| Formula | Symmetry | Functional | Direct optical absorption onset E_onset at 1 μm⁻¹ [eV] | Calculated onset–gap separation (E_onset − E_gap) [eV] | Direct optical absorption onset E_onset at 10 μm⁻¹ [eV] | α_dir(589 nm) [per μm] | Ideal solar cell efficiency for a 0.5 μm thick absorber with direct absorption only [%] |
|---|---|---|---|---|---|---|---|
| C14H16N4S2Si | No. 2 | r²SCAN+rVV10 shifted to the HSE06 gap | 3.73 | 0.35 | 4.57 | 0.00 | 0.5 |
| C11H11BrS3Si | No. 2 | r²SCAN+rVV10 shifted to the HSE06 gap | 4.28 | 0.37 | 4.51 | 0.00 | 0.0 |